TaPt2 [Cmcm], (100) surface / r²SCAN / work function: 5.40 eV
As3Se4(01-15) surface [R-3m] / r2SCAN+D4 (remark: perhaps lowered by a distortion) / surface energy: 0.13 J/m2
CdZrTeO6 [P312] / r2SCAN+rVV10 / formation enthalpy: -2.04 eV per atom
ordered CuInSe1.5S0.5(20-1) surface [C2] / r²SCAN / surface energy: 0.45 J/m2
Sr2Ni9Sb(101) surface [Cmmm] / r²SCAN / surface energy: 1.39 J/m2
AlMoO4 [Cmmm] / r2SCAN+U / K_0: 246 GPa
Ag2CdSiTe3Se [Cm] / G0W0 with spin-orbit coupling / theoretical band-gap energy: 1.14 eV
ZrGeTe3(001) surface [Pnma] / the study of adsorption in HSE06 (starting from r2SCAN+rVV10's structures) / CO adsorption energy (HSE06): 0.10 eV
Gd3CuO6 [Ia-3] / r2SCAN+rVV10 / K_0: 134 GPa
Ag2FeSnSe4 [Pmn2_1] / r²SCAN / shear modulus G: 14 GPa / E-modulus: 38 GPa
AgV2O6(012) surface [P-1] / r²SCAN / surface energy: 0.53 J/m2
CaPt6Ga4 [P-6m2] / r²SCAN / shear modulus G: 52 GPa / E-modulus: 141 GPa